Simulation summary

Task: estimate the r2SCAN result for an extra N atom in amorphous W2C (mean over cells, at the highest saddle of the easiest endless path) (remark: a learned potential made the glass).
Answer: first-neighbour distance of N 1.92 Å and nearest-neighbour count of N 5.3

Q: What does binary-encounter-Bethe (BEB) theory on Hartree-Fock orbitals with an ωB97M-V threshold give for gaseous SbHCl2 (name: dichlorohydridoantimony) (remark: this method missed its lab check)?
A: The maximum total EI cross section is 10.8 Å².

Task: estimate the rev-vdW-DF2 result for cyclo[CCH2CH2CHCHCH2CHCH]* → cyclo[CCH2CH2CHCCH2CHCH]* + H* on Rh(100).
Answer: length of the breaking C-H bond in the transition state 1.59 Å, abs(ν_imag) at the TS, rigid slab 787 cm⁻¹, net Bader charge of the adsorbate at the transition state -0.37 e and ΔZPE‡ (forward) -0.13 eV

Q: What does transition-state theory on r2SCAN+rVV10 give for a single Al adatom on Ag(111) under 3% of biaxial tension (remark: not checked against measurements; only a scale, as the barrier is under 3 kT)?
A: The Γ_hop per path in the easiest direction at 25 °C is 7.1e+11 s⁻¹, the Γ_hop per path in the easiest direction at 100 °C is 9.4e+11 s⁻¹, the Γ_hop per path in the easiest direction at 250 °C is 1.3e+12 s⁻¹ and the Γ_hop per path in the easiest direction at 400 °C is 1.5e+12 s⁻¹.

Task: estimate the HSE06 ΔSCF on r2SCAN geometries result for a germanium–titanium defect pair (Ge_Zr–Ti_Zr) in baddeleyite (ZrO2) (charge 0, atom: Ti with 6 O at 1.84 to 2.31 Å, part of the defect) (remark: such values missed their lab check, which had only other elements).
Answer: Ti 2p BE shift referenced to the titanium-on-zirconium defect with charge 0 -0.15 eV

Q: What does r2SCAN-D4/SMD//B3LYP-D4 with no outer waters give for the aqueous conversion of [Ce(C6H5O7)(OH)(H2O)4] (square antiprismatic, singlet, ligand bound by 1 alcohol O and 2 carboxyl O, protonated at carboxyl O) to [Ce(C6H5O7)(OH)(H2O)3] (capped octahedral, singlet, ligand bound by 1 alcohol O and 2 carboxyl O, protonated at carboxyl O) (balanced by liquid water; ligand, in any protonation state: citrate) (remark: not checked against measurements)?
A: The ΔG° at 25 °C is 2.3 kJ/mol.

Task: estimate the TASK on r2SCAN geometries result for Si3Ge (space group P-4m2) in which Ga replaces 0.694% of the Si atoms (2.5×10²⁰ cm⁻³) (chemically ordered alloy, neutral supercell dopants, site coordinated by 2 Si + 2 Ge, host r2SCAN lattice constants, mm2 site symmetry, SOC neglected) (remark: not checked against measurements; another form is close in energy, and other methods may prefer it).
Answer: root-mean-square matrix element for hole scattering by dopants, multiplied by the cell volume, at wavevector transfer 0.40 Å⁻¹ and 0.08 eV from the band edge 220 eV Å³

Task: estimate the r2SCAN on HSE06 geometries result for a lithium–oxygen defect pair (Li_Al–O_N) in AlN (charge 0, spin 1/2, about Cs symmetry, nucleus: N with 3 Al at 1.82 to 1.85 Å and 1 Li at 1.92 Å, 3.31 Å from the atom with the most spin, mean of 2 alike) (remark: the sign means little, as η is near 1).
Answer: CQ(¹⁴N) -0.48 MHz

Q: What does LAK on r2SCAN geometries give for a hydroxyl's H at interstitial H (charge +1) in amorphous InGaO_x (In/Ga = 1/2) (remark: such values missed their lab check, which had only other elements; a learned potential made the glass; some sites aren't minima in HSE06; some sites include a lasting rearrangement of the glass)?
A: The average absolute value of C_Q(²H) across the 10 O–H sites whose O has 1 In and 1 Ga bonded neighbors is 0.240 MHz and the average absolute value of C_Q(²H) across the 4 O–H sites whose O has 1 In and 2 Ga bonded neighbors is 0.216 MHz.

Q: What does LAK on r2SCAN geometries give for an O atom (bonded to 1 In, 1 Ga and 1 Zn; 2.57 Å from the defect) at interstitial H (charge -1; as a hydroxyl; nearest metals Ga at 2.5 Å, Ga at 2.6 Å, In at 2.8 Å, Ga at 2.8 Å and Ga at 3.6 Å) in a-In–Ga–Zn–O with cation ratio In:Ga:Zn = 1:4:1 (remark: such values missed their lab check; a learned potential made the glass; metals trap two of the electrons, and in HSE06 such forms are almost never as stable as charge +1)?
A: The ¹⁷O quadrupole coupling constant (C_Q) is 4.98 MHz.

Q: What does LAK on r2SCAN geometries give for an O atom (neighbours In at 2.13 Å (which has 6 O), In at 2.17 Å (5 O), In at 2.19 Å (5 O), In at 2.27 Å (6 O); 3.29 Å from the defect) at an O vacancy with one H 3.2 Å away (charge 0; as H on metal; the missing O was bonded to 4 In; the metals nearest to the vacant site are In at 1.9 Å, In at 2.0 Å, In at 2.4 Å, In at 3.8 Å and In at 3.8 Å) in amorphous In-Ga oxide (In:Ga = 3:1) (remark: not checked against measurements; a learned potential made the glass; it may ionize in a larger cell; this form is never the stable one in HSE06)?
A: The ¹⁷O a_iso is -50.2 MHz, the principal ¹⁷O HFCC (smallest in magnitude) is -43.2 MHz, the principal value of A(¹⁷O) with the second-largest magnitude is -43.4 MHz and the principal ¹⁷O hyperfine coupling constant of largest magnitude is -63.9 MHz.

Q: What does LAK on r2SCAN geometries give for a Ga atom (bonded to 4 O; 3.56 Å from the defect) at interstitial H (charge -1; as H on metal; nearest metals Ga at 1.5 Å, Zn at 2.4 Å, Ga at 2.5 Å, Ga at 2.9 Å and Ga at 3.3 Å) in amorphous Ga-Zn oxide (Ga:Zn = 2:1) (remark: such values missed their lab check; a learned potential made the glass; usually not the lowest form at this charge; the sign means little, as η is near 1)?
A: The nuclear quadrupole coupling constant C_Q of ⁷¹Ga is 13.7 MHz.

Task: estimate the PBEsol result for H diffusion along the coincidence-site-lattice interface between Cu(111) and Ru(0001) (near-coincidence match 13:12, rotated through 16.1°, Ru layer strained in plane by -2.7% and -2.7%) (remark: the same calculation in r2SCAN missed its lab check; an idealized interface).
Answer: E_seg relative to the most stable bulk Cu site (negative = bound) -0.34 eV

Q: What does r2SCAN give for a carbon–magnesium defect pair (C_B–Mg_B) in BN (space group F-43m) (charge -2, atom: C with 3 N at 1.41 to 1.53 Å and 1 B at 1.59 Å, part of the defect)?
A: The QTAIM atomic charge of C in the ground state is 0.51 e.

Q: What does r2SCAN+rVV10 give for the band of the bend of OH bonded to La and Si (the highest in wavenumber of 3 such; one mode per cell) at the reacting site before the step La-O-H* + Hf(NMe2)4 → La-O-Hf(NMe2)3* + HNMe2 (earlier: LaCp3 binds at O-H and loses Cp as CpH, then H2O replaces the grafted group's Cp with OH, releasing CpH (twice)) on α-cristobalite SiO2(101) with 4.9 single silanols per nm² (1.6 nm² cell) (remark: such values missed their lab check in r2SCAN+rVV10; other bonds also changed, which the equation doesn't show)?
A: The harm. freq. is 1143 cm⁻¹ and the harmonic wavenumber after deuteration (H → D) is 840 cm⁻¹.

Q: What does r2SCAN+rVV10//rev-vdW-DF2 give for CHOH(ads) → COH(ads) + H(ads) on clean Si-terminated ZrSi2(021), axes c < a < b (remark: the same calculation in rev-vdW-DF2 missed its lab check)?
A: The reaction barrier measured from the adsorbed reactant is 1.09 eV.

Task: estimate the ωB97M-V/SMD//B3LYP-D4 result for Zr–O bond cleavage in Zr(OH)3-OZr(OH)3 (ZrO2 cluster model) by acetic acid in aqueous solution (3 additional explicit H₂O, etchant at 1 mol L⁻¹, path starting with binding of the new group at the metal center) (remark: this method missed its lab check; in ωB97M-V/SMD it lies below a neighboring minimum, so is no barrier from that side; includes the metal's uptake of water; the metal may hold too few waters; forms with a further bridge, which can be much lower, were left out).
Answer: Gibbs free energy change from the isolated reactants to the second transition state (hydrogen transfer) at 25 °C -87.6 kJ/mol

Q: What does HSE06 give for interstitial Ti in zinc-blende GaAs (space group F-43m) (charge +1, spin 3/2, about Td symmetry, nucleus: Ga with 4 As at 2.39 to 2.53 Å and 1 Ti at 2.63 Å, 2.63 Å from the atom with the most spin, mean of 4 alike)?
A: The spin-up minus spin-down electron count in the atom's Voronoi cell is 0.052 electrons, the p-projected spin magnetization within the atom's PAW sphere is 0.009 electrons and the integrated d spin density inside the atomic PAW sphere is 0.027 electrons.

Q: What does PBEsol give for the band of the bend of CH bonded to two C and Ru (mixed with the C-C stretch of CH bonded to two C and Ru; the 3rd highest in wavenumber of 6 such; 2 modes per cell) at the reacting site after the step RuCp2 → Ru(C5H5)* + C5H5* on adsorbate-free Ta(110) (supercell cross-section 1.2 nm²) (remark: such values missed their lab check in r2SCAN+rVV10; the product may have lower forms)?
A: The intensity-weighted mean harmonic frequency is 1032 cm⁻¹.

Q: What does PBE0-D3(BJ) on r2SCAN+rVV10 geometries give for the reaction Ti-O + CH3OH → Ti-OCH3 + H-O of one molecule with one Ti-O bond in amorphous TiO2 (at one 1.96 Å bond picked as typical, with the attacked Ti bonded to 6 O, and the leaving O to 3 Ti at angles of 99° and 102° to the bond) (remark: barely checked against measurements; a learned potential made the glass; other bonds change too; probably about 0.2 eV too low, to judge by coupled cluster on molecules; the search is unsure in glasses with a metal; the attacked bond doesn't fully break)?
A: The transition state energy ETS (referenced to the free gas and pristine glass) is 3.85 eV.

Task: estimate the r2SCAN result for the Ti-Ti pair (Ti on Co's site) in Co (space group Fm-3m) (108-site supercell) (remark: not checked against measurements; r2SCAN overstates cobalt's moment; only an order of magnitude, with no vibrational entropy).
Answer: log10 of the equilibrium association constant K = [XY]/([X][Y]) in dilute solution at 100 °C (pair and free-solute concentrations per host atom) 2.0 and log10 of the equilibrium association constant K = [XY]/([X][Y]) in dilute solution at 400 °C (pair and free-solute concentrations per host atom) 1.5

Q: What does DD-RSH-CAM give for calcium incorporated on the aluminum sublattice (Ca_Al) in ordered In0.125Al0.875N (space group Cm) (ordered alloy, Wyckoff position 2a, coordinated by 4 N at an average distance of 1.91 Å) (remark: this method missed its lab check)?
A: The (0/1+) thermodynamic transition level above the valence band edge is 0.82 eV and the donor ionization energy (0/1+) is 4.39 eV.

Q: What does ωB97X-D3(BJ) give for the transition state of the gas-phase ligand exchange Cu(dmap)2 + AlH(CH3)2 → CuH(dmap) + Al(dmap)(CH3)2 (doublet path, step 2 of 2; dmap: 1-dimethylamino-2-propoxide)?
A: The Cu-O internuclear distance for the bond broken in going from reactants to products is 2.08 Å, the bond order (Mayer) of the Cu–O bond broken on going from reactants to products is 0.29, the Al-H internuclear distance for the bond broken in going from reactants to products is 2.89 Å, the bond order (Mayer) of the Al–H bond broken on going from reactants to products is 0.00, the Cu-H internuclear distance for the bond formed in going from reactants to products is 1.55 Å and the Mayer bond index of the Cu-H bond that the reaction creates is 0.89.

Q: What does HSE06 give for a nitrogen–zinc defect pair (N_O–Zn_In) in bixbyite In2O3 (charge -1, spin 1/2, on the In site with 6 O at a mean 2.19 Å, about C1 symmetry, nucleus: O with 3 In at 2.13 to 2.22 Å and 1 Zn at 2.20 Å, 2.92 Å from the atom with the most spin)?
A: The ¹⁷O HFC principal value Aii (lowest in magnitude) is -3.15 MHz, the principal component of A(¹⁷O) with the second-largest magnitude is -3.76 MHz, the ¹⁷O principal hyperfine coupling constant (largest in magnitude) is -16.0 MHz and the core-polarization contribution to the ¹⁷O isotropic hyperfine coupling constant is 3.02 MHz.